Calculated properties

* surface step H2* + Cl* → HCl* + H* on an Rh(111) slab carrying 4.0 preadsorbed Cl atoms per nm², in-plane cell area 1.01 nm²: RPBE//rev-vdW-DF2 (remark: an adsorbed state may be short-lived; a stray imaginary mode, so a lower structure may lie near; DFT didn't follow the whole path; the top lies below the separated reactants or products) reverse reaction barrier with respect to separately adsorbed products -0.32 eV
* decomposition of surface-bound SiH4 to surface-bound SiH3 and H on Mo(110) with 10.7 coadsorbed O atoms per nm², in-plane cell area 1.12 nm²: optB88-vdW//rev-vdW-DF2 (remark: the same calculation in rev-vdW-DF2 missed its lab check on clean surfaces' barriers; the layer rearranges into a lower form than its reference; the layer rearranges into a higher form than its reference, and a lower one may exist; an adsorbed state may be short-lived; the layer has a lower arrangement that the search missed) reverse reaction barrier with respect to separately adsorbed products 1.25 eV
* HCOOH* decomposition to CHOH* + O* over Ru(0001) in the presence of coadsorbed ethylcyclopentadienyl (EtCp) at 1.9 nm⁻², in-plane cell area 1.59 nm²: rev-vdW-DF2 (remark: this method missed its lab check on clean surfaces' barriers; an adsorbed state may be short-lived) reverse reaction barrier with respect to separately adsorbed products 1.21 eV